Relaxed structures from a DFT study of these cases:
- an O vacancy with added 2 H near the interface of Si4O5N2 on Si(001)
- an O vacancy near the interface of Si4O5N2 on Si(001)

They can include metastable forms and reference structures, such as a clean host or a free molecule. Learned potentials proposed many of the starting structures, and made any amorphous part.

A periodic cell (H8N22O53Si154), relaxed in r2SCAN:
237
Lattice="11.5491 0 0 0 11.5491 0 -0.5436 -0.5228 28.8671" pbc="T T T"
H 4.805 6.06 0.047
O 10.904 7.312 0.145
O 0.404 11.333 0.294
O 3.32 11.277 0.333
Si 4.485 7.431 0.475
Si 10.309 11.417 0.496
Si 2.203 3.589 0.642
Si 9.31 3.844 0.563
Si 4.969 11.226 0.624
Si 5.218 3.429 0.777
Si 9.47 7.458 1.001
Si 2.227 7.587 1.002
Si 1.856 11.336 1.116
O 5.568 7.87 1.634
Si 9.572 1.787 1.806
Si 1.771 5.534 2.02
Si 9.559 9.576 1.966
Si 5.488 1.524 2.061
Si 1.853 1.828 2.202
Si 9.404 5.523 2.222
Si 5.551 9.46 2.175
Si 1.813 9.41 2.379
Si 5.57 4.898 2.567
Si 7.589 1.723 3.251
Si 11.371 1.854 3.399
Si 11.408 5.545 3.447
Si 7.597 9.584 3.357
H 5.609 3.687 3.461
Si 11.341 9.444 3.521
Si 3.71 1.732 3.602
Si 3.569 5.569 3.56
Si 7.548 5.602 3.573
Si 3.729 9.494 3.678
Si 7.573 3.609 4.812
Si 11.363 7.49 4.826
Si 7.541 7.621 4.771
Si 7.566 11.447 4.771
Si 11.372 11.44 4.775
Si 3.664 3.668 4.947
Si 11.391 3.679 4.875
Si 3.694 7.506 4.904
Si 3.677 11.408 4.978
Si 9.463 3.648 6.226
Si 5.649 3.667 6.218
Si 1.734 7.519 6.211
Si 5.647 7.539 6.204
Si 9.441 7.523 6.185
Si 1.703 11.407 6.214
Si 5.661 11.412 6.202
Si 9.469 11.416 6.166
Si 1.736 3.649 6.276
Si 1.718 9.47 7.538
Si 9.461 9.478 7.527
Si 1.732 1.733 7.616
Si 9.474 1.737 7.596
Si 5.629 1.753 7.585
Si 1.745 5.608 7.596
Si 5.654 5.609 7.569
Si 9.438 5.604 7.567
Si 5.622 9.477 7.552
Si 3.688 1.735 8.922
Si 7.538 1.74 8.944
Si 3.701 5.622 8.927
Si 3.656 9.488 8.876
Si 7.543 9.482 8.914
Si 11.372 9.484 8.917
Si -0.168 1.728 8.976
Si 7.542 5.616 8.961
Si 11.365 5.619 8.952
Si -0.163 -0.185 10.346
Si 3.665 -0.179 10.293
Si 7.525 -0.171 10.329
Si -0.167 3.667 10.295
Si 3.689 3.661 10.263
Si 7.526 3.664 10.279
Si -0.166 7.581 10.284
Si 3.664 7.589 10.259
Si 7.537 7.574 10.285
Si 1.776 3.644 11.64
Si 9.443 3.629 11.618
Si 5.601 3.674 11.632
Si 9.466 7.603 11.635
Si 5.587 7.654 11.614
Si 1.776 -0.182 11.706
Si 5.568 -0.17 11.672
Si 9.456 -0.166 11.695
Si 1.754 7.555 11.664
Si 9.483 5.604 12.84
Si 5.538 5.687 12.849
Si 5.564 1.751 13.024
Si 1.757 5.577 12.964
Si 1.75 1.748 13.07
Si 9.444 1.753 13.064
Si 1.81 9.453 13.094
Si 5.617 9.516 13.119
Si 9.448 9.487 13.087
Si 7.518 5.769 14.042
Si -0.213 5.433 14.25
Si 3.694 5.668 14.311
Si -0.183 1.705 14.448
Si 7.48 1.721 14.388
Si 3.676 1.809 14.446
Si -0.151 9.416 14.406
Si 3.716 9.455 14.539
Si 7.555 9.622 14.524
Si 7.325 3.856 15.29
Si -0.128 7.359 15.53
Si 7.525 7.544 15.591
Si -0.185 -0.239 15.816
Si 3.735 -0.103 15.827
Si -0.267 3.611 15.841
Si 3.609 3.805 15.754
Si 3.73 7.469 15.877
Si 7.618 -0.015 16.066
Si 9.062 3.858 16.753
Si 5.619 4.445 16.803
Si 9.482 7.084 16.775
Si 5.774 6.797 16.948
Si 1.68 6.879 16.933
Si 1.745 0.177 17.032
H 1.729 1.676 17.041
Si 1.698 4.372 17.07
Si 5.577 -0.04 17.323
N 9.278 5.429 17.414
Si 9.678 -0.036 17.479
O 8.297 2.762 17.787
O 1.363 7.849 18.231
O 5.355 10.113 18.223
N 5.645 1.347 18.442
O 6.035 3.958 18.353
N 9.764 7.637 18.416
O 10.238 1.129 18.528
O 6.269 6.98 18.508
O 9.47 10.24 18.466
Si 6.895 2.604 18.615
O 1.974 3.713 18.557
Si 9.688 6.009 18.948
Si 1.835 -0.049 19.367
Si 9.377 8.939 19.423
O 11.12 5.441 19.458
N 3.551 -0.099 19.627
O 3.402 8.671 19.574
Si 4.417 9.943 19.564
Si 1.793 8.379 19.691
Si 4.532 1.324 19.803
Si 7.123 7.068 19.885
Si 10.855 1.333 20.035
N 1.034 1.492 19.959
Si 1.913 3.043 20.036
N 7.787 8.67 20.012
O 7.396 2.33 20.121
N 8.469 5.928 20.123
N 1.17 9.995 20.055
N 3.475 2.531 20.577
O 1.34 7.105 20.681
O 7.547 -0.293 20.799
Si 0.43 5.704 20.816
O 10.358 9.03 20.767
O 5.402 9.708 20.824
O 10.578 0 20.898
O 10.136 2.513 20.895
H 6.131 6.841 20.937
O 1.312 4.3 20.979
Si 7.008 9.753 21.067
Si 7.04 1.191 21.242
Si -0.121 10.207 21.177
N 5.36 1.167 21.357
Si 8.995 5.654 21.729
N 10.73 5.878 22.022
H 2.897 0.533 22.099
Si 3.871 1.626 22.082
O 8.604 4.166 22.226
Si 9.241 2.685 22.263
O 7.994 1.653 22.462
O 8.088 6.706 22.563
O 7.319 9.29 22.602
O 0.524 10.416 22.66
Si 7.224 7.837 23.317
O 5.635 7.449 23.355
O 10.163 2.477 23.564
O 3.933 2.077 23.65
H 1.258 4.791 23.718
Si 10.941 6.196 23.704
O 10.764 7.784 24.034
Si 0.986 10.928 24.155
H 7.042 4.438 24.33
N 0.851 5.518 24.293
O 3.21 8.113 24.304
O 2.492 -0.028 24.369
O 9.641 5.565 24.466
O 0.034 0.587 24.633
Si 4.693 7.55 24.667
Si 3.566 1.069 24.918
Si 10.467 1.703 24.946
N 7.824 7.78 24.922
N 0.849 9.509 25.095
N 7.097 4.997 25.171
Si 8.377 6.121 25.316
Si 10.877 8.784 25.314
O 4.901 0.297 25.413
O 4.592 6.075 25.375
O 9.769 9.95 25.412
Si 2.178 8.545 25.505
O 9.19 0.957 25.61
N 5.361 8.662 25.794
Si 1.341 5.6 25.946
O 10.977 2.821 25.982
Si 7.039 8.861 26.034
N 7.262 10.582 26.026
O 3.024 1.982 26.142
Si 5.722 5.192 26.164
O 1.807 7.128 26.209
Si 8.889 11.044 26.24
O 2.474 4.514 26.346
Si 5.918 -0.053 26.648
O 2.94 9.483 26.566
O 10.853 7.932 26.684
N 5.094 3.708 26.755
N 8.846 6.178 26.946
Si 3.396 3.34 26.984
N 0.002 5.291 26.992
Si 4.41 9.161 27.124
O 6.466 1.329 27.295
Si -0.383 3.651 27.347
Si 10.443 6.535 27.41
O 6.259 6.04 27.466
O 7.417 8.397 27.553
O 9.23 11.018 27.83
Si 6.093 2.802 27.891
N 5.088 10.561 27.863
Si 7.608 6.817 27.959
O 4.242 7.949 28.148
O 0.757 2.861 28.166
O 7.476 3.45 28.424
O 9.936 3.641 28.365
H 1.145 7.304 28.52
N 3.202 3.114 28.714

A periodic cell (H8N22O53Si154, charge +2), relaxed in r2SCAN:
237
Lattice="11.5491 0 0 0 11.5491 0 -0.5436 -0.5228 28.8671" pbc="T T T"
O 10.897 7.262 0.152
Si 4.398 7.364 0.271
O 0.402 11.377 0.285
O 3.321 11.407 0.329
Si 9.281 3.844 0.54
Si 10.305 11.436 0.474
Si 5.156 3.221 0.636
Si 4.955 11.417 0.566
Si 2.156 3.602 0.664
Si 9.466 7.455 0.994
Si 2.205 7.611 0.964
Si 1.845 11.394 1.106
H 5.726 4.597 1.336
O 5.53 7.073 1.461
Si 9.574 1.8 1.79
Si 9.589 9.58 1.934
Si 1.783 5.557 2.013
Si 5.487 1.601 2.194
Si 1.827 1.856 2.231
Si 9.417 5.519 2.209
Si 5.56 9.806 2.231
Si 1.814 9.438 2.329
Si 5.597 5.763 2.453
Si 7.624 1.731 3.267
Si 7.628 9.542 3.322
Si 11.347 1.862 3.414
Si 11.416 5.556 3.447
Si 11.354 9.454 3.509
Si 3.664 1.722 3.648
Si 3.58 5.529 3.573
Si 7.586 5.587 3.621
Si 3.724 9.445 3.638
Si 7.536 3.588 4.825
Si 11.375 7.503 4.817
Si 7.556 7.62 4.812
Si 7.549 11.433 4.764
Si 11.371 11.44 4.772
Si 11.388 3.693 4.872
Si 3.707 7.484 4.923
Si 3.701 3.651 4.967
Si 3.689 11.375 4.983
Si 9.455 3.675 6.217
Si 1.734 7.528 6.215
Si 5.655 7.537 6.225
Si 9.469 7.544 6.202
Si 1.701 11.391 6.21
Si 5.665 11.39 6.212
Si 9.47 11.404 6.16
Si 1.742 3.666 6.266
Si 5.653 3.652 6.254
Si 9.465 9.488 7.546
Si 1.752 1.737 7.598
Si 5.629 1.731 7.603
Si 9.457 1.746 7.574
Si 1.753 5.614 7.6
Si 5.658 5.606 7.588
Si 9.435 5.617 7.573
Si 1.721 9.47 7.55
Si 5.626 9.469 7.577
Si -0.166 1.729 8.949
Si 3.687 1.727 8.933
Si 3.702 5.62 8.939
Si 3.656 9.486 8.89
Si 7.549 9.48 8.931
Si 11.377 9.485 8.93
Si 7.544 1.732 8.951
Si 7.546 5.619 8.974
Si 11.367 5.619 8.952
Si -0.16 -0.175 10.342
Si 3.664 -0.182 10.305
Si 7.529 -0.173 10.341
Si -0.166 3.661 10.285
Si 3.69 3.657 10.27
Si 7.526 3.661 10.283
Si -0.166 7.579 10.29
Si 3.666 7.586 10.272
Si 7.537 7.573 10.3
Si 1.773 3.638 11.641
Si 9.446 3.621 11.618
Si 5.603 3.67 11.638
Si 9.47 7.599 11.644
Si 5.588 7.653 11.626
Si 1.773 -0.181 11.713
Si 5.57 -0.171 11.68
Si 9.462 -0.166 11.699
Si 1.752 7.552 11.671
Si 9.485 5.598 12.841
Si 5.537 5.682 12.854
Si 5.564 1.749 13.031
Si 1.753 5.572 12.966
Si 1.749 1.747 13.077
Si 9.445 1.75 13.069
Si 1.807 9.452 13.099
Si 5.617 9.515 13.128
Si 9.45 9.486 13.091
Si 7.518 5.762 14.045
Si -0.216 5.426 14.255
Si 3.692 5.662 14.314
Si 7.481 1.716 14.393
Si -0.152 9.413 14.414
Si -0.184 1.702 14.455
Si 3.676 1.807 14.453
Si 3.714 9.455 14.543
Si 7.556 9.621 14.529
Si 7.322 3.85 15.292
Si -0.131 7.354 15.533
Si 7.524 7.54 15.591
Si -0.186 -0.242 15.822
Si 3.734 -0.105 15.833
Si -0.271 3.607 15.846
Si 3.605 3.803 15.758
Si 3.726 7.466 15.876
Si 7.618 -0.019 16.072
Si 9.057 3.851 16.76
Si 5.617 4.443 16.806
Si 9.477 7.077 16.78
Si 5.77 6.796 16.948
Si 1.677 6.876 16.936
Si 1.744 0.175 17.037
H 1.728 1.675 17.038
Si 1.693 4.372 17.073
Si 5.576 -0.044 17.331
N 9.267 5.423 17.416
Si 9.677 -0.042 17.487
O 8.294 2.753 17.791
O 1.362 7.846 18.231
O 5.352 10.109 18.226
N 5.645 1.343 18.446
O 6.034 3.956 18.352
N 9.755 7.63 18.418
O 10.234 1.113 18.543
O 6.258 6.984 18.508
O 9.466 10.231 18.466
Si 6.892 2.603 18.622
O 1.964 3.714 18.558
Si 9.674 6.003 18.952
Si 1.833 -0.052 19.372
Si 9.373 8.933 19.425
O 11.105 5.433 19.46
N 3.548 -0.102 19.631
O 3.401 8.666 19.578
Si 4.413 9.939 19.568
Si 1.792 8.374 19.692
Si 4.528 1.322 19.804
Si 7.109 7.073 19.886
Si 10.854 1.321 20.048
N 1.031 1.488 19.962
Si 1.903 3.042 20.036
N 7.782 8.671 20.016
O 7.386 2.338 20.131
N 8.452 5.93 20.127
N 1.169 9.991 20.057
N 3.468 2.533 20.573
O 1.331 7.101 20.681
O 7.543 -0.287 20.804
Si 0.42 5.702 20.812
O 10.353 9.022 20.769
O 5.399 9.708 20.831
O 10.597 -0.002 20.937
O 10.126 2.507 20.892
H 6.119 6.852 20.942
O 1.3 4.297 20.982
Si 7.005 9.758 21.066
Si 7.031 1.195 21.249
Si -0.118 10.188 21.183
N 5.35 1.168 21.366
Si 8.979 5.651 21.728
N 10.714 5.883 22.021
H 2.879 0.541 22.104
Si 3.856 1.633 22.072
O 8.6 4.165 22.238
Si 9.235 2.682 22.257
O 7.987 1.654 22.472
O 8.068 6.689 22.587
O 7.322 9.293 22.605
O 0.535 10.339 22.679
Si 7.219 7.846 23.316
O 5.623 7.486 23.397
O 3.901 2.087 23.649
O 10.174 2.476 23.552
H 1.261 4.802 23.692
Si 10.931 6.195 23.695
O 10.776 7.781 24.052
Si 1.004 10.883 24.152
H 7.008 4.452 24.339
N 0.836 5.504 24.283
O 2.514 -0.079 24.384
O 3.213 8.162 24.372
O 9.641 5.568 24.484
O 0.055 0.557 24.598
Si 4.69 7.583 24.707
Si 3.57 1.048 24.887
Si 10.501 1.682 24.908
N 7.818 7.781 24.93
N 7.08 5.001 25.186
N 0.869 9.501 25.16
Si 8.368 6.124 25.312
Si 10.893 8.769 25.333
O 4.93 0.295 25.354
O 4.57 6.103 25.409
O 9.786 9.935 25.426
O 9.222 0.954 25.594
Si 2.178 8.52 25.583
Si 1.309 5.565 25.929
N 5.365 8.664 25.876
O 11.052 2.777 25.956
Si 7.06 8.864 26.042
N 7.283 10.579 26.003
O 3.055 1.926 26.16
Si 5.708 5.219 26.171
O 1.808 7.075 26.237
Si 8.912 11.047 26.219
O 2.429 4.455 26.317
Si 5.96 -0.021 26.57
O 10.852 7.912 26.706
O 2.935 9.352 26.744
N 5.072 3.725 26.752
Si 3.378 3.317 26.944
N -0.025 5.259 26.989
N 8.823 6.172 26.952
O 6.566 1.368 27.164
Si 4.46 9.2 27.209
Si -0.424 3.619 27.317
Si 10.425 6.511 27.405
O 6.233 6.058 27.492
O 7.441 8.415 27.568
Si 6.095 2.778 27.801
N 5.095 10.685 27.848
O 9.22 11.035 27.822
Si 7.599 6.828 27.96
O 0.666 2.859 28.238
O 9.808 3.57 28.23
H 3.846 5.695 28.218
O 7.349 3.482 28.542
H 1.086 7.29 28.495
O 4.481 8.175 28.468
N 3.155 3.082 28.703

A periodic cell (H8N22O53Si154), relaxed in r2SCAN:
237
Lattice="11.5491 0 0 0 11.5491 0 -0.5436 -0.5228 28.8671" pbc="T T T"
O 10.856 7.282 0.164
O 0.386 11.349 0.3
O 3.294 11.308 0.32
Si 4.332 7.535 0.405
Si 10.291 11.418 0.502
Si 9.306 3.849 0.575
Si 4.944 11.257 0.601
Si 2.208 3.611 0.656
Si 5.238 3.366 0.832
Si 9.425 7.448 1.021
Si 2.114 7.663 0.987
H 6.302 6.067 1.104
Si 1.839 11.367 1.119
O 5.367 7.965 1.61
Si 9.559 1.785 1.815
Si 1.81 5.57 2.006
Si 9.537 9.572 1.969
Si 5.49 1.485 2.094
Si 1.845 1.852 2.212
Si 5.749 5.213 2.172
Si 5.488 9.526 2.161
Si 9.401 5.505 2.253
Si 1.782 9.456 2.404
Si 7.587 1.668 3.266
Si 7.559 9.536 3.338
Si 11.363 1.853 3.405
Si 3.744 5.603 3.412
Si 11.438 5.552 3.434
Si 11.311 9.458 3.535
Si 3.713 1.724 3.603
Si 7.541 5.458 3.63
Si 3.706 9.53 3.695
Si 7.53 7.55 4.75
Si 11.369 7.488 4.819
Si 7.557 11.39 4.776
Si 11.359 11.446 4.789
Si 7.582 3.508 4.857
Si 3.749 3.709 4.853
Si 11.409 3.688 4.863
Si 3.726 7.498 4.856
Si 3.663 11.424 5.006
Si 5.657 3.642 6.225
Si 9.489 3.629 6.234
Si 1.799 3.679 6.206
Si 1.76 7.514 6.175
Si 5.651 7.529 6.195
Si 9.438 7.506 6.166
Si 1.691 11.413 6.227
Si 5.658 11.397 6.21
Si 9.46 11.401 6.174
Si 1.731 9.459 7.523
Si 9.463 9.457 7.521
Si 5.63 1.734 7.594
Si 9.483 1.723 7.603
Si 1.759 1.765 7.584
Si 1.766 5.61 7.57
Si 5.661 5.599 7.56
Si 9.441 5.594 7.559
Si 5.627 9.46 7.553
Si 3.691 1.727 8.925
Si 7.545 1.738 8.947
Si 3.71 5.613 8.92
Si 11.379 5.608 8.931
Si -0.166 9.467 8.902
Si 3.661 9.477 8.873
Si 7.549 9.473 8.911
Si -0.142 1.737 8.958
Si 7.547 5.609 8.956
Si 7.533 -0.178 10.325
Si -0.159 3.665 10.288
Si 3.694 3.656 10.261
Si 7.529 3.661 10.28
Si -0.156 7.568 10.272
Si 3.671 7.579 10.256
Si 7.542 7.567 10.283
Si -0.143 11.361 10.322
Si 3.669 11.36 10.291
Si 1.781 3.639 11.638
Si 9.45 3.627 11.613
Si 5.605 3.671 11.633
Si 5.592 7.648 11.613
Si 9.476 7.595 11.627
Si 1.782 -0.192 11.704
Si 5.575 -0.174 11.668
Si 9.472 -0.168 11.679
Si 1.76 7.546 11.66
Si 9.49 5.6 12.838
Si 5.542 5.683 12.851
Si 5.568 1.746 13.022
Si 1.761 5.571 12.964
Si 1.754 1.742 13.067
Si 9.452 1.748 13.056
Si 1.814 9.445 13.092
Si 5.622 9.511 13.117
Si 9.459 9.484 13.075
Si 7.524 5.764 14.04
Si -0.209 5.429 14.251
Si 3.697 5.664 14.313
Si -0.179 1.701 14.445
Si 7.487 1.717 14.384
Si 3.68 1.805 14.444
Si -0.146 9.411 14.405
Si 3.721 9.451 14.538
Si 7.564 9.619 14.517
Si 7.332 3.852 15.289
Si -0.125 7.355 15.531
Si 7.532 7.54 15.588
Si -0.183 -0.243 15.815
Si 3.737 -0.106 15.826
Si -0.265 3.607 15.84
Si 3.612 3.801 15.754
Si 3.733 7.466 15.878
Si 7.62 -0.019 16.064
Si 9.065 3.855 16.757
Si 5.623 4.442 16.801
Si 9.485 7.08 16.778
Si 5.78 6.794 16.946
Si 1.682 6.876 16.935
Si 1.747 0.174 17.032
H 1.732 1.673 17.039
Si 1.699 4.369 17.07
Si 5.577 -0.042 17.324
N 9.281 5.426 17.42
Si 9.679 -0.037 17.479
O 8.298 2.759 17.789
O 1.363 7.84 18.236
O 5.352 10.111 18.223
N 5.646 1.343 18.444
O 6.037 3.955 18.352
N 9.763 7.635 18.418
O 10.237 1.128 18.529
O 6.275 6.977 18.506
O 9.47 10.238 18.466
Si 6.896 2.601 18.617
O 1.97 3.714 18.559
Si 9.687 6.008 18.955
Si 1.834 -0.049 19.368
Si 9.376 8.939 19.425
O 11.116 5.442 19.47
N 3.549 -0.1 19.628
O 3.4 8.67 19.575
Si 4.414 9.941 19.564
Si 1.79 8.377 19.695
Si 4.53 1.323 19.806
Si 7.123 7.069 19.887
Si 10.852 1.332 20.037
N 1.032 1.491 19.96
Si 1.909 3.043 20.039
N 7.786 8.672 20.014
O 7.395 2.329 20.123
N 8.469 5.931 20.13
N 1.168 9.994 20.054
N 3.472 2.531 20.576
O 1.336 7.106 20.689
O 7.542 -0.293 20.806
Si 0.426 5.704 20.828
O 10.358 9.029 20.769
O 5.399 9.708 20.824
O 10.574 -0.002 20.898
O 10.135 2.511 20.901
H 6.127 6.844 20.935
O 1.311 4.3 20.984
Si 7.004 9.752 21.07
Si 7.037 1.192 21.247
Si -0.122 10.207 21.178
N 5.357 1.171 21.362
Si 8.992 5.655 21.737
N 10.728 5.874 22.04
H 2.898 0.531 22.102
Si 3.865 1.631 22.084
O 8.599 4.166 22.227
Si 9.238 2.686 22.268
O 7.992 1.654 22.466
O 8.08 6.704 22.57
O 7.309 9.285 22.605
O 0.527 10.42 22.658
Si 7.21 7.834 23.32
O 5.621 7.442 23.355
O 3.908 2.099 23.647
O 10.156 2.486 23.573
H 1.3 4.847 23.735
Si 10.93 6.191 23.726
O 10.738 7.779 24.049
Si 0.976 10.932 24.157
N 0.843 5.528 24.328
O 3.189 8.103 24.303
O 2.476 -0.009 24.378
H 7.019 4.427 24.359
O 9.625 5.56 24.483
O 0.018 0.587 24.631
Si 4.679 7.556 24.667
Si 3.551 1.093 24.921
N 7.806 7.782 24.927
Si 10.464 1.711 24.953
N 0.826 9.507 25.09
N 7.074 5.001 25.189
Si 8.356 6.123 25.327
Si 10.857 8.783 25.324
O 4.902 0.334 25.396
O 4.575 6.085 25.386
O 9.755 9.955 25.421
Si 2.162 8.554 25.502
O 9.189 0.969 25.623
N 5.347 8.694 25.771
O 10.991 2.825 25.987
Si 1.336 5.616 25.982
Si 7.025 8.877 26.029
N 7.254 10.598 26.018
O 3.02 2.003 26.153
Si 5.699 5.203 26.185
O 1.806 7.148 26.242
Si 8.88 11.055 26.246
O 2.466 4.53 26.401
O 2.924 9.547 26.512
Si 5.923 -0.012 26.628
O 10.829 7.935 26.7
N 5.084 3.723 26.798
Si 3.391 3.345 27.026
N -0.016 5.301 27.011
N 8.817 6.185 26.958
Si 4.39 9.233 27.08
O 6.498 1.36 27.267
Si -0.383 3.653 27.355
Si 10.413 6.536 27.424
O 6.224 6.073 27.474
O 7.397 8.416 27.552
N 5.067 10.622 27.84
O 9.212 11.022 27.838
Si 6.092 2.803 27.915
Si 7.579 6.836 27.967
O 4.202 8.04 28.111
O 0.773 2.883 28.172
O 9.931 3.607 28.365
O 7.464 3.477 28.45
H 0.987 7.409 28.533
N 3.218 3.086 28.757
H 4.006 5.649 28.764

A periodic cell (H8N22O53Si154, charge +1, net moment 1 μB), relaxed in r2SCAN:
237
Lattice="11.5491 0 0 0 11.5491 0 -0.5436 -0.5228 28.8671" pbc="T T T"
H 4.679 6.091 0.03
O 10.9 7.269 0.159
O 3.31 11.309 0.327
O 0.398 11.359 0.295
Si 4.411 7.464 0.501
Si 10.305 11.435 0.505
Si 9.308 3.85 0.562
Si 4.954 11.264 0.632
Si 2.21 3.609 0.662
Si 5.235 3.454 0.843
Si 2.167 7.647 0.999
Si 9.498 7.463 1.056
Si 1.848 11.375 1.12
O 5.544 7.944 1.587
Si 9.558 1.796 1.813
Si 1.79 5.558 2.022
Si 9.56 9.597 1.978
Si 5.496 1.538 2.089
Si 1.851 1.855 2.219
Si 9.383 5.505 2.242
Si 5.532 9.516 2.188
Si 5.581 5.229 2.303
Si 1.799 9.457 2.396
Si 7.585 1.703 3.267
Si 11.364 1.863 3.405
Si 11.412 5.556 3.445
Si 7.587 9.571 3.362
Si 3.639 5.556 3.527
Si 11.332 9.458 3.542
Si 3.715 1.724 3.612
Si 7.488 5.543 3.571
Si 3.72 9.495 3.692
Si 7.546 3.574 4.815
Si 11.36 7.493 4.831
Si 7.523 7.587 4.763
Si 7.564 11.429 4.785
Si 11.366 11.453 4.789
Si 3.699 3.668 4.926
Si 11.392 3.689 4.873
Si 3.699 7.491 4.899
Si 3.675 11.406 4.993
Si 5.647 3.655 6.23
Si 9.455 3.653 6.216
Si 1.737 7.515 6.207
Si 5.643 7.536 6.209
Si 9.43 7.517 6.178
Si 1.699 11.411 6.224
Si 5.659 11.403 6.214
Si 9.466 11.416 6.178
Si 1.754 3.659 6.255
Si 1.72 9.466 7.537
Si 9.456 9.47 7.528
Si 1.739 1.745 7.61
Si 5.627 1.742 7.596
Si 9.469 1.743 7.595
Si 1.75 5.607 7.593
Si 5.654 5.606 7.572
Si 9.432 5.602 7.566
Si 5.622 9.469 7.562
Si 3.686 1.732 8.929
Si 3.702 5.617 8.931
Si 11.365 5.611 8.946
Si 3.654 9.483 8.881
Si 7.544 9.478 8.92
Si 11.371 9.476 8.914
Si -0.166 1.735 8.97
Si 7.539 1.74 8.951
Si 7.541 5.614 8.966
Si -0.161 -0.185 10.337
Si 3.664 -0.183 10.297
Si 7.527 -0.173 10.333
Si -0.166 3.665 10.298
Si 3.69 3.658 10.269
Si 7.525 3.663 10.286
Si -0.165 7.574 10.282
Si 3.665 7.584 10.264
Si 7.537 7.571 10.291
Si 1.776 3.641 11.644
Si 9.444 3.626 11.623
Si 5.602 3.671 11.639
Si 9.47 7.597 11.638
Si 5.588 7.65 11.62
Si 1.774 -0.186 11.707
Si 5.569 -0.172 11.675
Si 9.461 -0.168 11.695
Si 1.754 7.549 11.667
Si 9.486 5.6 12.845
Si 5.54 5.684 12.856
Si 5.566 1.747 13.029
Si 1.758 5.573 12.969
Si 1.751 1.744 13.073
Si 9.447 1.748 13.067
Si 1.811 9.45 13.096
Si 5.619 9.513 13.123
Si 9.452 9.484 13.087
Si 7.521 5.764 14.048
Si -0.211 5.428 14.257
Si 3.695 5.663 14.316
Si 7.483 1.716 14.392
Si -0.148 9.412 14.41
Si -0.181 1.702 14.452
Si 3.678 1.805 14.45
Si 3.718 9.453 14.542
Si 7.558 9.619 14.527
Si 7.328 3.85 15.296
Si -0.124 7.355 15.535
Si 7.529 7.54 15.595
Si -0.181 -0.244 15.82
Si 3.74 -0.106 15.832
Si -0.264 3.606 15.848
Si 3.611 3.801 15.759
Si 3.732 7.466 15.88
Si 7.622 -0.019 16.072
Si 9.065 3.851 16.761
Si 5.621 4.441 16.808
Si 9.486 7.079 16.778
Si 5.775 6.793 16.949
Si 1.683 6.873 16.938
Si 1.75 0.173 17.037
H 1.733 1.672 17.05
Si 1.701 4.368 17.076
Si 5.581 -0.043 17.331
N 9.28 5.424 17.419
Si 9.682 -0.041 17.483
O 8.301 2.758 17.801
O 1.368 7.839 18.24
O 5.358 10.11 18.232
O 6.036 3.955 18.359
N 9.769 7.63 18.422
O 10.241 1.118 18.541
N 5.652 1.34 18.457
O 6.268 6.979 18.512
O 9.479 10.235 18.474
Si 6.898 2.603 18.625
O 1.978 3.713 18.567
Si 9.692 6.003 18.95
Si 1.84 -0.053 19.371
Si 9.386 8.934 19.426
O 11.12 5.433 19.468
N 3.555 -0.104 19.642
O 3.408 8.665 19.587
Si 4.42 9.938 19.571
Si 1.798 8.373 19.697
Si 4.536 1.319 19.814
Si 7.125 7.067 19.883
Si 10.863 1.323 20.043
N 1.04 1.487 19.967
Si 1.916 3.038 20.043
N 7.795 8.667 20.017
O 7.393 2.338 20.137
N 8.47 5.925 20.128
N 1.176 9.99 20.063
N 3.477 2.527 20.591
O 1.343 7.101 20.692
O 7.552 -0.289 20.807
Si 0.436 5.699 20.819
O 10.362 9.024 20.777
O 5.407 9.704 20.833
O 10.595 -0.001 20.926
O 10.14 2.507 20.899
H 6.142 6.843 20.944
O 1.315 4.295 20.991
Si 7.014 9.756 21.062
Si -0.112 10.196 21.184
Si 7.04 1.193 21.251
N 5.361 1.161 21.376
Si 8.999 5.643 21.725
N 10.731 5.873 22.031
H 2.893 0.532 22.122
Si 3.87 1.624 22.092
O 8.612 4.161 22.243
Si 9.246 2.677 22.262
O 7.997 1.651 22.475
O 8.097 6.687 22.585
O 7.327 9.288 22.604
O 0.536 10.379 22.678
O 5.631 7.452 23.34
Si 7.225 7.832 23.295
O 10.17 2.475 23.569
O 3.926 2.076 23.668
H 1.267 4.786 23.706
Si 10.946 6.186 23.706
O 10.769 7.772 24.057
Si 0.994 10.909 24.161
N 0.852 5.497 24.296
O 3.199 8.132 24.326
O 2.499 -0.049 24.404
H 7.189 4.287 24.45
O 9.652 5.559 24.494
O 0.038 0.568 24.629
Si 4.689 7.576 24.64
Si 3.564 1.067 24.929
Si 10.483 1.694 24.939
N 7.81 7.775 24.918
N 0.85 9.504 25.133
N 7.111 4.99 25.172
Si 8.384 6.139 25.307
Si 10.878 8.774 25.333
O 4.904 0.301 25.431
O 4.59 6.089 25.358
O 9.761 9.933 25.435
Si 2.165 8.525 25.539
O 9.204 0.959 25.615
N 5.367 8.682 25.771
Si 1.335 5.573 25.946
O 11.009 2.801 25.982
Si 7.048 8.891 26.003
N 7.265 10.604 26.024
Si 5.691 5.132 26.065
O 3.037 1.974 26.17
O 1.802 7.099 26.218
Si 8.899 11.052 26.249
O 2.482 4.505 26.362
Si 5.92 -0.043 26.66
O 10.84 7.913 26.703
O 2.926 9.405 26.658
N 5.094 3.717 26.779
Si 3.385 3.328 27.02
N -0.004 5.269 26.994
N 8.829 6.176 26.953
Si 4.434 9.157 27.119
O 6.453 1.334 27.332
Si -0.372 3.623 27.351
O 6.199 6.163 27.404
Si 10.448 6.509 27.421
O 7.406 8.425 27.538
H 5.433 6.844 27.612
O 9.219 11.023 27.84
Si 6.094 2.809 27.934
N 5.092 10.548 27.874
Si 7.687 6.885 27.987
O 4.413 7.792 28.034
O 0.786 2.864 28.172
O 7.476 3.503 28.408
O 9.939 3.604 28.356
H 1.113 7.345 28.504
N 3.222 3.12 28.751
